DFT results

According to PBEsol, Ba<sub>2</sub>ZrTaO<sub>6</sub> in Fm-3m, #225 (remark: doubtful: the cell and its end members may not have kept one structure) has a ΔE<sub>mix</sub> vs. Pm-3m BaZrO<sub>3</sub> and Pm-3m BaTaO<sub>3</sub> of -6.903 meV per atom.